Simulation summary

Formula, System, Method, Remark, Result
amorphous SiO2 with 4.1 OH/nm², "1-octanethiol adsorbed, in-plane cell area 2.90 nm², pressure of the gas 10 Pa", transition-state theory on optB88-vdW//r2SCAN+rVV10, not checked against measurements; one patch of a glass that a learned potential made; the slab has a lower form, "log10(θ) at adsorption-desorption equilibrium for the intact molecule, 250 °C, reactions ignored -2.5"
amorphous InGaZnO4 with 6.9 OH groups/nm², "N atom (bonded to 2 C and Zr, and to Ga of the surface) of intact adsorbed Zr(NMe2)4, surface concentration Γ = 0.86 nm⁻²", HSE06 ΔSCF on r2SCAN+rVV10 geometries, "not checked against measurements; one small patch, and a learned potential made the glass; the surface is metastable, as it has a lower form; at best metastable, as a reacted form is lower", change in N 1s binding energy from that of N bonded to 2 C and Zr in tetrakis(dimethylamino)zirconium vapour 0.62 eV
bare (0001) face of ruthenium, "reaction [C2H3O2]* + Ru(dmpd)2 → dmpd* + [C2H3O2]Ru(dmpd)* (Ru(dmpd)2 = bis(2,4-dimethylpentadienyl)ruthenium) at a full inhibitor layer of acetic acid (bound by AcOH → C2H3O2* + ½ H2; 7.6 per nm²), in-plane cell area 1.57 nm², pressure of the gas 10 Pa", transition-state theory on rev-vdW-DF2//r2SCAN+rVV10, "not checked against measurements; a surface atom is drawn up, over an unknown barrier; from a constrained structure, not a true saddle; its electronic state is in doubt; the final products' energy is unknown; with estimated vibrations", "base-10 logarithm of the per-site net rate in s⁻¹ at 150 °C, assuming no competing reactions -97.3; base-10 logarithm of the per-site net rate in s⁻¹ at 250 °C, assuming no competing reactions -79.3; base-10 logarithm of the per-site net rate in s⁻¹ at 350 °C, assuming no competing reactions -66.9"
"hydroxylated monoclinic HfO2(-111), with 2.3 terminal OH and 2.3 bridging OH per nm²", "band of the rock of CH3 bonded to Si (mixed with the antisymmetric Si-C stretch of CH3 bonded to Si; the 3rd highest in wavenumber of 3 such; 3 modes per cell) at the reacting site after the step O-H* + SiMe3Cl → O-SiMe3* + HCl, 1.3 nm² cell", r2SCAN+rVV10, the product may have lower forms, portion of the band attributable to the stated motion 66 %